Computed values

r2SCAN run on ordered Mg₀.₅Hg₀.₅S₀.₇₅Se₀.₂₅ (R3̄m) finished: mass per unit volume = 6.456 g/cm^3, average nearest-neighbour interatomic distance = 2.694 Å, a-axis length = 3.822 Å, lattice constant c = 38.11 Å, average of the 6 shortest interatomic distances from the Hg site = 2.802 Å
r2SCAN run on SrIrRu (Imma) finished: mass per unit volume = 11.11 g/cm^3, average nearest-neighbour interatomic distance = 2.803 Å, a-axis length = 5.141 Å, lattice constant b = 5.590 Å, lattice constant c = 7.926 Å, average of the 6 shortest interatomic distances from the Ru site = 2.686 Å
HSE06 run on K2BaTa2O7 (I4/mmm) finished: mass per unit volume = 6.473 g/cm^3, average nearest-neighbour interatomic distance = 2.157 Å, a-axis length = 4.007 Å, lattice constant c = 22.03 Å, average of the 12 shortest interatomic distances from the Ba site = 2.833 Å
HSE06 run on Rb₂CdGeSe₄ (I4̄), ordered, space group I4̄, 33% unlike pairs finished: mass per unit volume = 4.038 g/cm^3, average nearest-neighbour interatomic distance = 2.652 Å, a-axis length = 7.468 Å, lattice constant c = 29.73 Å
r2SCAN run on MgK2SnS4 (P-42m) finished: mass per unit volume = 2.425 g/cm^3, average nearest-neighbour interatomic distance = 2.584 Å, a-axis length = 5.671 Å, lattice constant c = 7.439 Å, average of the 4 shortest interatomic distances from the K site = 3.062 Å
r2SCAN run on Ca₄As₂HBr (R3m), ordered, space group R3m, 20% unlike pairs finished: mass per unit volume = 3.118 g/cm^3, average nearest-neighbour interatomic distance = 2.824 Å
HSE06 run on HfPdPb (F-43m) finished: mass per unit volume = 12.47 g/cm^3, average nearest-neighbour interatomic distance = 2.771 Å, a-axis length = 6.400 Å, average of the 4 shortest interatomic distances from the Hf site = 2.771 Å
r2SCAN run on RuPd₂Au₆ (Immm) finished: mass per unit volume = 16.53 g/cm^3, average nearest-neighbour interatomic distance = 2.834 Å, a-axis length = 4.047 Å, lattice constant b = 8.610 Å, lattice constant c = 8.625 Å, average of the 12 shortest interatomic distances from the Au site = 2.871 Å
PBEsol run on Ti2RhAl2 (R3m) finished: mass per unit volume = 5.375 g/cm^3, average nearest-neighbour interatomic distance = 2.679 Å, a-axis length = 2.881 Å, average of the 6 shortest interatomic distances from the Rh site = 2.599 Å
rev-vdW-DF2 run on VOCl₃ (Aem2) finished: mass per unit volume = 2.134 g/cm^3, average nearest-neighbour interatomic distance = 1.919 Å, a-axis length = 8.050 Å, lattice constant b = 10.71 Å, lattice constant c = 6.252 Å, average distance from the Cl site to its first coordination shell = 2.141 Å
PBEsol run on Sr₃Li₂Zn₂Sb₄ (P3̄m1) finished: mass per unit volume = 5.031 g/cm^3, average nearest-neighbour interatomic distance = 2.888 Å, a-axis length = 4.631 Å, lattice constant c = 15.89 Å, average of the 3 shortest interatomic distances from the Li site = 2.674 Å
r2SCAN run on Nb₈Ni₃Au (C2/m) finished: mass per unit volume = 9.680 g/cm^3, average nearest-neighbour interatomic distance = 2.674 Å, a-axis length = 8.450 Å, lattice constant b = 7.098 Å, lattice constant c = 6.724 Å, lattice angle β of the conventional cell = 108.3 deg
r2SCAN run on VPd₃ (Pm3̄m), +0.5% (001) biaxial strain finished: mass per unit volume = 10.49 g/cm^3, average nearest-neighbour interatomic distance = 2.742 Å, shortest V nearest-neighbour distance = 2.742 Å, longest V bond length in the first coordination shell = 2.755 Å
HSE06 run on CaPb₂Te₃ (C2/m) finished: mass per unit volume = 6.795 g/cm^3, average nearest-neighbour interatomic distance = 3.219 Å, a-axis length = 7.939 Å, lattice constant b = 13.74 Å, lattice constant c = 7.953 Å, lattice angle β of the conventional cell = 109.4 deg
r2SCAN run on MgCdScN (P2₁/m), ordered, space group Pm, 56% unlike pairs finished: mass per unit volume = 4.595 g/cm^3, average nearest-neighbour interatomic distance = 2.361 Å
PBEsol run on Zn₃AsCl₂Br (Pm) finished: mass per unit volume = 3.822 g/cm^3, average nearest-neighbour interatomic distance = 2.363 Å, a-axis length = 6.502 Å, lattice constant b = 4.052 Å, lattice constant c = 6.963 Å, lattice angle β of the conventional cell = 92.24 deg